Simulation summary

Q: What does PET-OMat-S (machine-learned potential) give for a substitutional silicon impurity at the antimony site in monoclinic Ir2SbAsS2 [P21, monoclinic] (1 in 4)?
A: The substitution energy is -0.31 eV.

Task: estimate the DFT (PBEsol) result for a substitutional germanium impurity at the arsenic site (site 2 of 2) in orthorhombic ordered AlP0.25As0.75 [Pmm2, orthorhombic] (1 in 12) (remark: doubtful).
Answer: substitution energy 1.84 eV

Task: estimate the r2SCAN meta-GGA result for N substituting for O (next to 2 Ru and 1 W) in WRuO4 [P-421m] (1 in 16).
Answer: substitution energy 2.11 eV

Task: estimate the DFT-LDA result for Sn substituting for Si in diamond cubic Si [Fd-3m] (1 in 54) (remark: doubtful: it includes the strain energy of another functional's geometry).
Answer: substitution energy 0.62 eV

Q: What does DFT (PBEsol) give for a substitutional aluminum impurity at the mercury site (site 1 of 3) in triclinic Hg3Cd3Se2Te4 [P1, triclinic] (1 in 6)?
A: The substitution energy is -0.10 eV.

Task: estimate the MACE-MPA-0 (machine-learned potential) result for Fe substituting for Co in D019 MoCo3 [P63/mmc] (1 in 18).
Answer: substitution energy 0.24 eV

Q: What does PET-MAD-S 1.6 (machine-learned potential) give for a substitutional aluminum impurity at the silicon site (next to 3 Ge and 1 Si) in triclinic ordered Ge0.4Si0.6 [P-1, triclinic] (1 in 18)?
A: The substitution energy is 0.28 eV.

Task: estimate the PET-OMAD-S+D3(BJ) (machine-learned potential) result for Sb substituting for Se in Cd2SeTe [P3m1] (1 in 9).
Answer: substitution energy 1.67 eV

Q: What does MACE-MPA-0 (machine-learned potential) give for a substitutional bismuth impurity at the tungsten site in trigonal MoWS2Te2 [P3m1, trigonal] (1 in 4) (remark: doubtful: it includes the strain energy of another functional's geometry)?
A: The substitution energy is 3.37 eV.

Task: estimate the PET-OMat-S (machine-learned potential) result for a substitutional bromine impurity at the selenium site (site 2 of 3) in trigonal ordered GaSe0.75S0.25 [P3m1, trigonal] (1 in 12) (remark: doubtful: it includes the strain energy of another functional's geometry).
Answer: substitution energy 0.53 eV

Task: estimate the SevenNet-0 (machine-learned potential) result for Ni substituting for Cr in Sr3CrN3 [P63/m] (1 in 4).
Answer: substitution energy 2.54 eV

Task: estimate the PET-MAD-S 1.6 (machine-learned potential) result for F substituting for C in Si7C [P-43m] (1 in 4).
Answer: substitution energy -2.15 eV